At the PBEsol level, wolframite InTaO4 [P2/c] shows a mean nearest-neighbour (NN) distance of tantalum for a coordination number of 6 of 2.002 angstrom. At the r2SCAN level, TiTa3Nb2Hf2C8 [P1] shows a mean nearest-neighbour (NN) distance of tantalum for a coordination number of 6 of 2.227 angstrom. According to r2SCAN, Li4TaNbV2S8 [Imm2] has a mean nearest-neighbour (NN) distance of tantalum for a coordination number of 6 of 2.479 angstrom. According to r²SCAN+D3(BJ), NbTaZr2Se4Te4 [C2/m] has a mean nearest-neighbour (NN) distance of tantalum for a coordination number of 6 of 2.795 angstrom and a mean nearest-neighbour (NN) distance of niobium for a coordination number of 6 of 2.806 angstrom. According to r²SCAN+rVV10, SnTa2Te6 [C2/m] has a mean nearest-neighbour (NN) distance of tantalum for a coordination number of 6 of 2.807 angstrom. According to r²SCAN+D3(BJ), Pt3NbTaS2Se8 [Cm] has a mean nearest-neighbour (NN) distance of tantalum for a coordination number of 6 of 2.604 angstrom and a mean nearest-neighbour (NN) distance of niobium for a coordination number of 6 of 2.617 angstrom. At the r2SCAN level, YScTaNbO8 [P2] shows a mean nearest-neighbour (NN) distance of tantalum for a coordination number of 6 of 2.008 angstrom and a mean nearest-neighbour (NN) distance of niobium for a coordination number of 6 of 2.018 angstrom. At the r2SCAN level, NbTaIn2O8 [P2] shows a mean nearest-neighbour (NN) distance of tantalum for a coordination number of 6 of 2.005 angstrom and a mean nearest-neighbour (NN) distance of niobium for a coordination number of 6 of 2.008 angstrom. At the r2SCAN level, Ti3TaNb2Hf2C8 [P1] shows a mean nearest-neighbour (NN) distance of tantalum for a coordination number of 6 of 2.214 angstrom. At the r2SCAN level, MoTaAs3 [C2/m] shows a mean nearest-neighbour (NN) distance of tantalum for a coordination number of 6 of 2.602 angstrom.